Computed values

Task: estimate the GGA-PBEsol result for a neutral La monovacancy (site 3 of 3) in Ca₃La₅Se₈ (space group R3̄m) (32-atom host supercell, chemical potentials taken from the elemental phases).
Answer: formation energy 2.07 eV

Q: What does GGA-PBEsol give for a neutral Nb-on-Ta antisite (site 1 of 2) in TiTa₂NbC₄ (space group R3m) (32-atom host supercell, chemical potentials taken from the elemental phases)?
A: The formation energy is 0.09 eV.

Q: What does DFT-LDA give for a neutral Pb monovacancy (site 1 of 4) in Pb₄Cd₃S₅Te₂ (space group P1) (28-atom host supercell, chemical potentials taken from the elemental phases) (remark: doubtful: it includes the strain energy of another functional's geometry)?
A: The formation energy is 2.00 eV.

Task: estimate the HSE06 hybrid DFT result for a neutral Mg-on-Zn antisite (site 1 of 2) in MgCdZnO₃ (space group P2/m) (24-atom host supercell, chemical potentials taken from the elemental phases) (remark: doubtful: it includes the strain energy of another functional's geometry).
Answer: formation energy -2.68 eV

Q: What does r2SCAN+SOC give for a neutral Sc-on-Zr antisite in ScZrSi (space group P4/nmm) (24-atom host supercell, chemical potentials taken from the elemental phases)?
A: The formation energy is 0.02 eV.

Q: What does SevenNet-l3i5 (machine-learned potential) give for a neutral In monovacancy (site 4 of 5) in In₅AlN₆ (space group P3m1) (36-atom host supercell, chemical potentials taken from the elemental phases)?
A: The formation energy is 6.29 eV.

Q: What does r2SCAN meta-GGA give for a neutral S monovacancy (site 5 of 9) in Ta₂W₃S₉Se (space group R3m) (45-atom host supercell, chemical potentials taken from the elemental phases) (remark: doubtful: it includes the strain energy of another functional's geometry)?
A: The formation energy is 2.79 eV.

Task: estimate the DFT-LDA result for a neutral Ca monovacancy in CaIn₃ (space group P6₃/mmc) (Ca-rich environment, 24 atoms per supercell) (remark: doubtful: it includes the strain energy of another functional's geometry).
Answer: formation energy 2.23 eV

Task: estimate the r2SCAN+rVV10 result for a neutral Te vacancy (site 2 of 2) in a sheet of Mo5Se8Te2 (30-atom cell, from the pure elements) (remark: doubtful: it includes the strain energy of another functional's geometry).
Answer: formation energy 2.44 eV

Task: estimate the MACE-MPA-0 (machine-learned potential) result for the neutral Ge self-interstitial in ordered Sn₀.₂₅Ge₀.₁₈₇₅Si₀.₅₆₂₅ (space group Pm) (32-atom host supercell, chemical potentials taken from the elemental phases).
Answer: formation energy 2.08 eV

Task: estimate the MACE-MPA-0+D3(BJ) (machine-learned potential) result for a neutral Se-on-S antisite in ordered ZnS₀.₂₅Se₀.₂₅Te₀.₅ (space group Pmm2) (32-atom host supercell, chemical potentials taken from the elemental phases).
Answer: formation energy 0.23 eV

Q: What does HSE06 hybrid DFT give for a neutral Al vacancy in Ga2AlN2P (space group Imm2) (30-atom cell, from the pure elements)?
A: The formation energy is 3.99 eV.

Q: What does r2SCAN meta-GGA give for neutral N at an interstitial site in V₆FeIr (space group Pm3̄) (32-atom host supercell, chemical potentials taken from the elemental phases)?
A: The formation energy is -0.15 eV.

Task: estimate the r2SCAN meta-GGA result for a neutral Sb monovacancy in Ba₆RhSb₂ (space group P31m) (27-atom host supercell, chemical potentials taken from the elemental phases) (remark: doubtful: it includes the strain energy of another functional's geometry).
Answer: formation energy 3.83 eV

Q: What does MACE-MPA-0 (machine-learned potential) give for a neutral Cd monovacancy (site 4 of 5) in ordered CdS₀.₈Se₀.₂ (space group Cm) (30-atom host supercell, chemical potentials taken from the elemental phases)?
A: The formation energy is 2.92 eV.

Q: What does MS-PBEl give for the neutral Pt self-interstitial in Pt₂BiSb (space group P6̄m2) (32-atom host supercell, chemical potentials taken from the elemental phases) (remark: doubtful: it includes the strain energy of another functional's geometry)?
A: The formation energy is 1.00 eV.